## Al-Ca-Si-O-N glass (cation ratio Al:Ca:Si = 50:41:9, N/(N+O) = 0.17)
r²SCAN with HSE06's shift results
remark: a learned potential made the glass
calculated Tauc gap energy E$_T$: 4.64 eV
index of refraction at 633 nm: 1.777

## amorphous Al55Hf45 oxynitride with 42% N
r²SCAN with HSE06's shift results
remark: a learned potential made the glass
calculated Tauc gap energy E$_T$: 3.79 eV
index of refraction at 633 nm: 2.152

## Ge–Sb–Se glass (16 at.% Ge, 13 at.% Sb and 71 at.% Se)
r²SCAN with HSE06's shift results
remark: a learned potential made the glass; this method failed a lab check: Tauc gap, between like materials
calculated Tauc gap energy E$_T$: 1.58 eV

## ZnSiSnInO$_x$ glass (Zn:Si:Sn:In = 51:27:13:9)
r2SCAN results
remark: a learned potential made the glass
low-frequency dielectric constant: 10.5

## amorphous Si57N37H6 at 2.609 g/cm³
r²SCAN with HSE06's shift results
remark: a learned potential made the glass; this method failed a lab check: refractive index
index of refraction at 633 nm: 2.977

## SiBN glass (atomic ratio Si:B:N = 46:5:49, 2.811 g/cc)
r2SCAN results
remark: a learned potential made the glass
low-frequency dielectric constant: 10.0

## amorphous Nb93Si7 oxide
r²SCAN with HSE06's shift results
remark: a learned potential made the glass
calculated Tauc gap energy E$_T$: 4.15 eV

## titanium zirconium hafnium oxide glass (Zr/(Ti+Zr+Hf) = 0.25, Hf/(Ti+Zr+Hf) = 0.23)
r²SCAN with HSE06's shift results
remark: a learned potential made the glass
calculated Tauc gap energy E$_T$: 4.21 eV
index of refraction at 633 nm: 2.297

## amorphous Sn47Zn30Zr23 oxide
r²SCAN+rVV10 results
remark: a learned potential made the glass
density ρ: 6.102 g/cm³
modulus of elasticity: 123 GPa
mean number of nearest neighbours around a cation: 5.63
mean bond length: 2.072 Å
formation energy relative to the pure elements: -2.20 eV/atom

## amorphous Al68Si27P5 oxide
r2SCAN results
remark: a learned potential made the glass
low-frequency dielectric constant: 6.32

## GaSnInZnO$_x$ glass (Ga:Sn:In:Zn = 36:24:20:20)
r²SCAN with HSE06's shift results
remark: a learned potential made the glass
index of refraction at 633 nm: 2.015

## As–Te–Se glass (40 at.% As, 31 at.% Te and 29 at.% Se)
r²SCAN with HSE06's shift results
remark: a learned potential made the glass
index of refraction at 1550 nm: 3.596

## ZnMgGaO$_x$ glass (Zn:Mg:Ga = 65:22:13)
r²SCAN+rVV10 results
remark: a learned potential made the glass
density ρ: 4.902 g/cm³
modulus of elasticity: 95.7 GPa
mean number of nearest neighbours around a cation: 4.17
mean bond length: 1.969 Å
formation energy relative to the pure elements: -1.88 eV/atom

## Ge–As–Te–Se glass (32 at.% Ge, 11 at.% As, 24 at.% Te and 33 at.% Se)
r2SCAN results
remark: a learned potential made the glass
low-frequency dielectric constant: 17.1

## Si–As–Se glass (29 at.% Si, 20 at.% As and 51 at.% Se)
r²SCAN with HSE06's shift results
remark: a learned potential made the glass
index of refraction at 1550 nm: 2.428

## B$_{0.234}$C$_{0.766}$:H glass (23 at.% H, 2.281 g/cc)
r²SCAN with HSE06's shift results
remark: a learned potential made the glass; this method failed a lab check: refractive index
index of refraction at 633 nm: 2.837